Calculated properties

DFT (PBEsol) predicts that a (11-20) slab of L11 NiCu (R-3m, #166) (6.2 Å thick layer) has a surface energy of 2.42 J/m². DFT-LDA predicts that ordered HgSe0.25Te0.5S0.25 (Pm, #6) (remark: doubtful: it includes the strain energy of another functional's geometry) has an energy of mixing from Hg4SeTe3 and Hg4SeS3 in the Pmm2 structure of 8.622 meV/atom. rev-vdW-DF2 predicts that a two-dimensional (2D) nanosheet of iron monosulfide (P4/nmm, #129) (layer count 3) (remark: doubtful) has a work function of 5.05 eV. PBEsol+D3(BJ) predicts that the (110) surface of SrCaPCl (P4/mmm) (15.2 Å film) has a calculated smallest direct gap of 0.621 eV. PBE+D3(BJ) gives a neutral W vacancy (site 3 of 4) in W4S7Te (P3m1) (36-atom cell, from the pure elements) a formation energy of 5.96 eV. In the lab, NbS2 (phase not stated) shows a formation enthalpy of -356 kJ/mol (298.15 K). MACE-MPA-0 (machine-learned potential) gives NbS2 (P-3m1) (remark: doubtful: it includes the strain energy of another functional's geometry) a formation energy of -0.94 eV per atom. rev-vdW-DF2 predicts that a (001) slab of IrSn4 (Ccce, #68) (6.3 Å thick layer) (remark: doubtful: it includes the strain energy of another functional's geometry) has a surface energy of 0.95 J/m². r2SCAN meta-GGA predicts that CsNiCl3 (P63/mmc) has a magnetic moment of 0.40 μB per atom. DFT (PBEsol) predicts that Cd2ZnS2Se (I-4m2, #119) has a lattice constant a of 4.050 Å, a lattice constant c of 17.44 Å, a density of 5.032 g/cm³, a mean distance to the nearest neighbour of 2.455 Å and a shortest distance between two atoms of 2.360 Å. r2SCAN+D3(BJ) gives a two-dimensional (2D) nanosheet of bismuthinite (bismuth trisulfide) (layer count 2) an ionization energy of 5.71 eV. revTPSS predicts that the (100) surface of Pb5S4Se (C2/m) (18.5 Å film) has an ionization energy of 4.53 eV. DFT (PBEsol) predicts that a (100) slab of ordered Ta0.5Nb0.5Ru (P2/m, #10) (4.5 Å thick layer) has a work function of 4.54 eV.